Within GLLB-SC, Zn2STe (space group P-4m2, No. 115) is found to have a harmonic mean of the directional hole effective masses of 0.269 mₑ. Within LDA, GeYSb3Te7 (space group P3m1, No. 156) is found to have a harmonic mean of the directional hole effective masses of 0.159 mₑ. Within PBE, a 2D sheet of yttrium trichloride (isotropic in-plane strain of -0.75%) is found to have a harmonic mean of the directional hole effective masses of 1.562 mₑ, an elastic strain energy of 0.703 meV/atom and a mean in-plane 2D stress (positive = tensile) of -0.195 N/m. Ga3AlO6 (space group R3, No. 146) was studied in r²SCAN, where its harmonic mean of the directional hole effective masses equals 1.464 mₑ. Within PBE, SrCaTiO4 (space group I4mm) (-1% biaxial strain in the (001) plane) is found to have a harmonic mean of the directional hole effective masses of 1.476 mₑ, an elastic strain energy of 2.238 meV/atom and an average in-plane normal stress (+ tensile, − compressive) of -2.662 GPa. Y3AlO6 (space group R3, No. 146) was studied in PBE (remark: doubtful), where its harmonic mean of the directional hole effective masses equals 2.170 mₑ. Ga3AlP4 (space group Pmm2, No. 25) was studied in PBEsol, where its harmonic mean of the directional hole effective masses equals 0.241 mₑ. potassium lutetium sulfide (space group R-3m, No. 166) (at a pressure of 0.5 GPa) was studied in PBE, where its harmonic mean of the directional hole effective masses equals 0.508 mₑ. Sr2HfTiO6 (space group Pmm2) (+1.5% biaxial strain in the (001) plane) was studied in PBEsol (remark: doubtful), where its harmonic mean of the directional hole effective masses equals 1.429 mₑ. Within PW91, a 2D sheet of W3MoS7Te (remark: doubtful) is found to have a harmonic mean of the directional hole effective masses of 3.103 mₑ. MgSiP2O8 (space group Amm2, No. 38) was studied in TPSS, where its harmonic mean of the directional hole effective masses equals 2.402 mₑ. Within PBE, orthorhombic zinc silicon nitride is found to have a harmonic mean of the directional hole effective masses of 1.186 mₑ. Within PBE, aluminium antimonide (space group F-43m, No. 216) (+3% (001) biaxial strain) is found to have a harmonic mean of the directional hole effective masses of 0.131 mₑ, an elastic strain energy of 12.76 meV/atom and an average in-plane normal stress (+ tensile, − compressive) of 2.155 GPa. In experiments on unstrained AlSb (F-43m), the hole mass is 0.4 m_e. Within PBE, InAlO3 (space group R32) (-0.75% biaxial strain in the (11-20) plane) (remark: doubtful) is found to have a harmonic mean of the directional hole effective masses of 1.808 mₑ. Mo3WS8 (space group Pmm2, No. 25) was studied in rev-vdW-DF2, where its harmonic mean of the directional hole effective masses equals 0.684 mₑ. Within r²SCAN, LaYLu2O6 (space group Pm, No. 6) is found to have a harmonic mean of the directional hole effective masses of 1.189 mₑ.